Within band alignment in G0W0 (on r²SCAN's bands), the (010) surface plane of SiS [Cmc2_1] is found to have a quasiparticle ionisation energy (IE) from G_0W_0 of 5.80 eV, an electron affinity from one-shot GW of 4.66 eV, a G₀W₀ band-edge margin for HER at pH 7 of -0.64 eV, an E(O2/H2O) − E_VBM (G0W0, pH 7) of 0.54 eV and a lesser of the water reduction and oxidation margins at pH 7 from G_0W_0 band edges of the most stable face of -0.64 eV.